Computed values

near-interfacial C DB (three back bonds to Si) with added H in model 3 of a stack of SiO2 on {0001}-oriented 4H-SiC, 0.9 Å from the SiO2/4H-SiC(000-1) C-face interface (interface 2), on the 4H-SiC side | DFT (r2SCAN) (remark: one site in one model; a lower structure may be missing; the same calculation in HSE06 missed its lab check) | energy released on binding a free H atom, with the defect in charge state 0 both before and after: 4.32 eV | hydrogen binding energy referenced to the isolated atom (εF = E_VBM of 4H-SiC, positive if favorable): 4.32 eV | binding energy with respect to free atomic hydrogen for a mid-gap Fermi level in 4H-SiC (positive means favourable): 4.32 eV | H binding energy relative to the gas-phase atom (positive when bound, electron chemical potential at the 4H-SiC CBM): 3.29 eV
O-deficient site (V_O) with added H close to the a-SiO2/a-InGaZnO4 interface, 5.6 Å from interface 1 on the amorphous SiO2 side | HISS (remark: one site in one model; the passivant doesn't stay bonded at the defect; an unsure charge correction; its depth differs with its charge; not checked against measurements) | binding energy of H relative to a free H atom (positive if bound), Fermi level at the VBM of amorphous InGaZnO4: 5.95 eV | binding energy of H relative to a free H atom (positive if bound), Fermi level at midgap of amorphous InGaZnO4: 4.17 eV